First-principles data

SiO2 on Si(001) (model 3), Si atom (bonded to 3 Si at 2.35 to 2.42 Å; 2.0 Å from the defect's centre; 3.9 Å into the Si from the interface) at a Si vacancy (charge 0; 4.8 Å into the Si from the interface) in a stack by PBEsol ΔSCF on HSE06 geometries (remark: atoms' shifts narrowly missed their lab check; one small model of the interface; the frozen core made Si's shifts 12% too large in test molecules) -> Si 2p BE shift vs. the same atom without the defect 0.32 eV, initial-state contribution to the Si 2p core-level shift relative to the same atom without the defect 0.63 eV, final-state relaxation contribution to the Si 2p BE shift vs. the same atom with no defect -0.31 eV